DFT results

double perovskite NaBa2O6I / BEEF-vdW / bulk modulus B0: 75 GPa
LiLu2NbO6 [P21/c, #14], on the lattice of LiLa2NbO6 / GGA-PBEsol (remark: doubtful) / harmonic average of the effective mass of holes over crystal directions: 3.228 m_0
Hf4InGa [Cmmm], +1.2% uniaxial strain along [010] / SCAN+rVV10 / calculated E_gap: 0.00 eV
CoNi3SiGe [P3m1], at 3 GPa / WC / calculated E_gap: 0.00 eV